First-principles data

Au$_{2}$Cs$_{3}$Br (Cmcm, No. 63); r²SCAN+rVV10; density: 5.95 g/cm³; energy above competing phases: 41 meV/atom; cohesive energy: 2.76 eV/atom
MoVO$_{4}$F$_{2}$ (P2$_{1}$/m, No. 11); r²SCAN+rVV10; density: 4.32 g/cm³; cohesive energy: 5.48 eV/atom; states at Fermi level: 0.165 per eV per atom
Cu2S (P43212); r2SCAN; mass that the first step gives off as S: 20.1 %
BeTl$_{2}$GeTe$_{4}$ (I$\bar{4}$2m, No. 121); r²SCAN+rVV10; magnetic moment: 0.0 μB per atom
AlLi$_{2}$KF$_{6}$ (R$\bar{3}$, No. 148); r2SCAN; magnetic moment: 0.0 μB per atom
hawleyite (CdS); r2SCAN; magnetic moment: 0.0 μB per atom
Os$_{3}$WEr$_{2}$ (P6$_{3}$/mmc, No. 194); PBE; bulk modulus: 206 GPa
Zn$_{3}$Ni$_{4}$La$_{2}$ (R$\bar{3}$m, No. 166); PBE; formation energy: -0.3 eV per atom